First-principles data

Q: What does HSE give for the (210) surface of ordered Mg$_{0.25}$Cd$_{0.75}$Te in P-43m (terminated by a half layer of Cd over a half layer of Te, Mg (out of MgCd) and 2 Te, from the bulk band edges)?
A: The electron affinity χ is 3.7 eV.

Task: estimate the r²SCAN result for a dilute Si solute in CaPdIn2 in Cmcm (remark: it replaces In).
Answer: enthalpy of solution at saturation 0.60 eV and ΔV on adding the solute -8.7 Å³ per solute atom

Q: What does r²SCAN give for the (10-11) surface of h-Fe$_7$C$_3$ (terminated by C over Fe)?
A: The electron work function is 4.2 eV.

Task: estimate the HSE result for the (Si$_\text{Al}$ + V$_\text{N}$) complex in w-AlN (remark: Si_Al–v_N(+4) may not be converged).
Answer: μ$_{spin}$(q = +4) 0 μB

Task: estimate the HSE result for the (011) surface of BaMn$_3$P$_3$O$_{12}$ in Imma (terminated by a half layer of MnO$_4$ over 2 Mn, from the bulk band edges).
Answer: ionization energy 6.4 eV

Q: What does r2SCAN with HSE06 band edges give for O vacancy in BaPr2Sc2O7 in P42/mnm (site 8j at 0.31 0.31 0.29) (remark: further charges may be stable)?
A: The no. of unpaired electrons for defect charge +2 is 0.00, the no. of unpaired electrons for defect charge +1 is 1 and the no. of unpaired electrons for defect charge 0 is 0.00.

Q: What does r²SCAN give for the (100) surface of Pd$_2$RhSc$_8$ in C2/m (terminated by Sc over Pd, Sc and Sc)?
A: The surface formation energy is 1.4 J/m2.

Task: estimate the r2SCAN with HSE06 band edges result for the Eu$_\text{Ag}$ defect in 2H-AlAgO$_2$ (remark: further charges may be stable).
Answer: (1+/2+) level relative to the valence band maximum 1.20 eV and (1+/2+) level's depth below the conduction band minimum 1.65 eV

Task: estimate the r2SCAN+rVV10 result for the (101) surface of Sr$_5$As$_2$OS in P4/mmm (terminated by a half layer of Sr$_2$O over Sr).
Answer: surface energy γ̄ (mean of top and bottom surfaces) 0.85 J/m2 and mean tensile surface stress τ (in-plane average) -0.1 N/m

Task: estimate the r²SCAN result for an isolated Se impurity in NiCo$_3$Si$_8$ in Pm-3m (remark: it replaces Si; with a chemical potential of -0.3 eV for the replaced atom).
Answer: solution energy relative to the elemental solute 1.34 eV

Task: estimate the r2SCAN with HSE06 band edges result for the V$_\text{Si}$ defect in cubic perovskite SrSiO$_3$.
Answer: emission bandwidth at 300 K for electron capture by a center of charge -3 0.66 eV

Q: What does r2SCAN with HSE06 band edges give for the N$_\text{O}$ defect in AlInZnO$_4$ in Cmcm (site 8g at 0.24 0.51 0.25, in the growth that favours it most)?
A: The defect formation energy E^f for a mid-gap Fermi level is 2.91 eV.